Formula  Space group  Case  Method  Result
Cu3Ag3Co2  Amm2  sheared by +1.5% between the [010] and [001] axes  DFT (PBEsol)  mean density of states in a window of roughly ±0.2 eV centred on E_F 1.014 states/eV per atom; spin polarisation of the electronic states near the Fermi level -70.81 %; largest local magnetic moment (spin contribution) 1.542 μ_B; energy relative to the unstrained structure 0.714 meV/atom; tangential stress 1.155 GPa
Ta2TiHfSi8  P2  sheared by +4.5% between the [001] and [010] axes  PET-OMat-S (machine-learned potential)  energy relative to the unstrained structure 8.615 meV/atom; tangential stress 4.114 GPa